PBEsol ΔSCF on r2SCAN+rVV10 geometries run on fluorinated monoclinic HfO2(001), with 7.6 bridging F per nm², surface Hf atom (bonded to 4 O and 2 F, and to C of the adsorbate; 1.1 Å below the adsorbate-free surface's top heavy atom) beside intact adsorbed CO, coverage 0.95 per nm² (remark: its lab check passed, but had no case like this; one of several forms of this termination; the surface is metastable, as it has a lower form; its calibration, in a metal, may not carry over; less sure for a transition metal in a compound) finished: core-level Hf 4f7/2 binding energy (from the vacuum level of the adsorbate-free surface, calibrated to one measured line) = 22.30 eV